DFT results

a shorted capacitor of polar (Pca21) Hf0.5Zr0.5O2 (111) between Rh(111) electrodes, 6 cation planes thick, ordered alloy, fcc Rh strained to fit the film, abrupt single-domain model, polarization counted from cubic fluorite, with 1/2 H added for each outermost cation at its top interface, polarized away from the top interface, at the interface that the polarization points away from
functional: r²SCAN+rVV10
remark: not checked against measurements
largest outward offset of the film's O from its terminal cation layer: 1.10 angstrom